First-principles data

gas-phase ligand exchange between TiH3F and SiH4 to form TiH4 and SiH3F; ωB97M-V//ωB97X-D3(BJ) (remark: not checked against measurements); reaction enthalpy at 298 K: 119.1 kJ/mol; Gibbs energy of reaction at 100 °C and 1 bar: 119.0 kJ/mol; Gibbs energy of reaction at 200 °C and 1 bar: 118.9 kJ/mol; Gibbs energy of reaction at 300 °C and 1 bar: 118.8 kJ/mol; Gibbs energy of reaction at 400 °C and 1 bar: 118.7 kJ/mol
the gas-phase protolysis TaH(CH3O)4 + H2 → TaH2(CH3O)3 + CH3OH; r2SCAN-D4//ωB97X-D3(BJ) (remark: the same calculation in ωB97M-V missed its lab check on transition metals' reaction enthalpies); reaction enthalpy at 298 K: 149.9 kJ/mol
the gas-phase protolysis Ir(acac)(CO)2 + CH3SH → Ir(CH3S)(CO)2 + Hacac, Hacac: acetylacetone (enol), acac: acetylacetonate; ωB97M-V//ωB97X-D3(BJ) (remark: this method missed its lab check on transition metals' reaction enthalpies); reaction enthalpy at 298 K: 98.5 kJ/mol; Gibbs energy of reaction at 100 °C and 1 bar: 90.6 kJ/mol; Gibbs energy of reaction at 200 °C and 1 bar: 88.2 kJ/mol; Gibbs energy of reaction at 300 °C and 1 bar: 85.9 kJ/mol; Gibbs energy of reaction at 400 °C and 1 bar: 83.6 kJ/mol
gas-phase formation of Rh(CH3O)2F4 and HF from Rh(CH3O)F5 and CH3OH by protonolysis; PBE0-D3(BJ)//ωB97X-D3(BJ) (remark: the same calculation in ωB97M-V missed its lab check on transition metals' reaction enthalpies; spin-contaminated; a ground state's spin is unsure); reaction enthalpy at 298 K: -117.4 kJ/mol
gas-phase formation of W(PH2)F5 and HF from WF6 and PH3 by protonolysis; CCSD(T)//ωB97X-D3(BJ) (remark: the same calculation in ωB97M-V missed its lab check on transition metals' reaction enthalpies); reaction enthalpy at 298 K: 132.6 kJ/mol
gas-phase formation of BBr2N(CH3)2 and HBr from BBr3 and HN(CH3)2 by protonolysis; ωB97M-V//ωB97X-D3(BJ); reaction enthalpy at 298 K: -83.6 kJ/mol; Gibbs energy of reaction at 100 °C and 1 bar: -75.9 kJ/mol; Gibbs energy of reaction at 200 °C and 1 bar: -73.8 kJ/mol; Gibbs energy of reaction at 300 °C and 1 bar: -71.8 kJ/mol; Gibbs energy of reaction at 400 °C and 1 bar: -69.8 kJ/mol
oxidative addition Ru(CH2CHCHCH2)(CO)2(g) + CH4(g) → RuH(CH2CHCHCH2)(CH3)(CO)2(g); ωB97M-V//ωB97X-D3(BJ) (remark: this method missed its lab check on transition metals' reaction enthalpies; a species has a lower, rearranged form; the path may end in a higher isomer of the product); reaction enthalpy at 298 K: 30.5 kJ/mol; Gibbs energy of reaction at 100 °C and 1 bar: 86.4 kJ/mol; Gibbs energy of reaction at 200 °C and 1 bar: 101.4 kJ/mol; Gibbs energy of reaction at 300 °C and 1 bar: 116.3 kJ/mol; Gibbs energy of reaction at 400 °C and 1 bar: 130.8 kJ/mol
the gas-phase protolysis NiCl2 + CH3CH2OH → Ni(CH3CH2O)Cl + HCl; PW6B95-D3(BJ)//ωB97X-D3(BJ) (remark: the same calculation in ωB97M-V missed its lab check on transition metals' reaction enthalpies); reaction enthalpy at 298 K: 50.3 kJ/mol